Computed values

near-interface V_Si at SiO2/4H-SiC(1-100), interface 1, 3.7 Å deep in SiC (4H polytype), site with C coordination number 4 / HSE06 (remark: one site in one model; a metastable level; the defect moves or rebonds away from this site; this method missed its lab check) / transition level above valence band of 4H-SiC (+1/-1) 2.03 eV